Simulation summary

Crystal & System & Method & Remark & Equilibrium charge state with E_F = E_VBM of Si₀.₇₅Ge₀.₂₅ [e] & q (E_F at Si₀.₇₅Ge₀.₂₅ CBM) [e] \\
\hline
silicon vacancy near the interface between SiO₂ and Si₀.₇₅Ge₀.₂₅(001) strained to the Si lattice & 3.5 Å into the Si0.75Ge0.25 from interface 1 & r2SCAN & one site in one model; shallow levels aren't counted; a nearby site is lower; a lower state of another sort isn't counted; includes a wider rearrangement of the stack & 0.00 & -2 \\